{"formula": "ZrNbGe2S8", "sg": "Immm, orthorhombic", "xc": "DFT (PBE)", "enthalpy of formation [eV per atom]": -0.58}
{"formula": "rock-salt LaAs", "case": "[110] axis strained uniaxially by +0.5%", "xc": "DFT (PBEsol)", "remark": "doubtful", "density of states N(E) averaged over approximately E_F ± 0.2 eV [states/eV per atom]": 0.116}
{"formula": "W7Re", "sg": "C2/m, monoclinic", "xc": "SevenNet-0 (machine-learned potential)", "lowest zone-center optical phonon frequency (negative if imaginary) [1/cm]": 56.61}
{"formula": "HfSiO4", "sg": "P2, monoclinic", "xc": "DFT (PBEsol)", "bulk modulus B_0 [GPa]": 40}
{"formula": "Ti3VO8", "sg": "C2/m, monoclinic", "case": "(100) in-plane biaxial strain of +1.5%", "xc": "PW91+U", "net spin moment [μB/atom]": 0.08}
{"formula": "wurtzite CdS", "case": "(11-20) in-plane biaxial strain of -1.2%", "xc": "rSCAN", "calculated electronic band gap [eV]": 1.50, "experimental value": "unstrained CdS (P63mc): band gap = 2.42 eV (bulk)"}
{"formula": "HfSnS4", "sg": "P-3m1, trigonal", "case": "+1.6% axial strain along [11-20] at fixed cross-section", "xc": "optB88-vdW", "calculated direct band gap [eV]": 1.783}
{"formula": "HfCr2N3", "sg": "I4/mmm, tetragonal", "xc": "MACE-MPA-0 (machine-learned potential)", "bulk modulus B_0 [GPa]": 177}